Crystal; Symmetry; Functional; Bulk modulus B_0 [GPa]
Zr4BN; No. 12; r2SCAN meta-GGA; 139